Simulation summary

When a film, in (001) orientation, of Pd<sub>4</sub>Au<sub>3</sub> (approx. thickness: 10 Å, orientation: {110} (parent cubic basis)) is calculated with HSE06, the D(E) averaged from about 0.2 eV below to about 0.2 eV above E<sub>F</sub> is 0.451 states/eV per atom.
We ran PBEsol on the (0001) facet of chrome carbide (Cr<sub>3</sub>C<sub>2</sub>) [R-3c, no. 167] (6.8 Å thick) and found that its specific surface energy is 3.27 J m⁻².
We ran HSE06 on Y5ScNi2Zn4 [C2/m] and found that its average volume per atom is 21.0 Å^3/atom.
When a two-dimensional structure of TaSnS<sub>4</sub> [C2/m, no. 12] (2 ML) is calculated with HSE06+D3(BJ), the computed bandgap is 0.00 eV.
When TaAu5 [C2/m] is calculated with PBEsol, the bulk modulus K is 178 GPa.
We ran r2SCAN on HfZr3NbN5 [Cm] and found that its D(E) averaged from about 0.4 eV below to about 0.4 eV above E<sub>F</sub> is 0.327 states/eV per atom.
We ran r2SCAN on K<sub>4</sub>Mg<sub>4</sub>As<sub>2</sub>BiSb [I4mm, no. 107] and found that its Debye temperature from elastic constants is 240.6 K.
When a (101) film of CaCoSb2 (about 8 Å thick (on the ordered crystal's own axes), with Sn for the outermost Sb) is calculated with HSE06, the work function is 3.82 eV.